1. Al2O3 on As-terminated In0.5Ga0.5As(001), Al atom (bonded to 2 O at 1.70 to 1.85 Å and 2 As at 2.43 to 2.52 Å; 2.1 Å from the defect's centre; 0.9 Å into the amorphous Al2O3 from the interface) at an O vacancy (charge 0; 1.0 Å into the amorphous Al2O3 from the interface) in a stack: HSE06 ΔSCF (remark: atoms' shifts narrowly missed their lab check; one small model of the interface; the alloy is an ordered stand-in; includes a wider rearrangement of the stack; the frozen core made Al's shifts 12% off in test molecules) Al 2p CLS vs. mean BE inside defect-free a-Al2O3 -1.67 eV
2. amorphous Al2O3 on amorphous In3GaZn2O8, Al atom (bonded to 4 O at 1.80 to 2.18 Å and 1 S at 2.33 Å; bonded to the added S; 1.5 Å into the amorphous Al2O3 from the interface) at an O vacancy with added S (charge 0; 0.4 Å into the amorphous Al2O3 from the interface) in a stack: HSE06 ΔSCF (remark: atoms' shifts narrowly missed their lab check; one small model of the interface; includes a wider rearrangement of the stack; the frozen core made Al's shifts 12% off in test molecules) Al 2p CLS vs. mean BE inside defect-free a-Al2O3 0.43 eV
3. amorphous Al2O3 on the (-201) surface of β-Ga2O3, Al atom (bonded to 4 O at 1.73 to 1.78 Å; 2.2 Å from the defect's centre; 2.9 Å into the amorphous Al2O3 from the interface) at an O vacancy (charge +2; 1.0 Å into the amorphous Al2O3 from the interface) in a stack: HSE06 ΔSCF (remark: atoms' shifts narrowly missed their lab check; one small model of the interface; the glass has partly ordered; the frozen core made Al's shifts 12% off in test molecules) defect-induced shift in the Al 2p binding energy of the same atom 1.11 eV
4. amorphous Al2O3 on amorphous InGaZnO4, Al atom (bonded to 3 O at 1.75 to 1.78 Å and 1 N at 1.84 Å; bonded to the added N; 1.7 Å into the amorphous Al2O3 from the interface) at an O vacancy with 2 N in place of 2 O beside it (charge +2; 0.6 Å into the amorphous Al2O3 from the interface) in a stack: r2SCAN ΔSCF on HSE06 geometries (remark: atoms' shifts narrowly missed their lab check; one small model of the interface; includes a wider rearrangement of the stack; an unsure alignment; atoms move off their sites; the frozen core made Al's shifts 12% off in test molecules) Al 2p CLS vs. mean BE inside defect-free a-Al2O3 -0.13 eV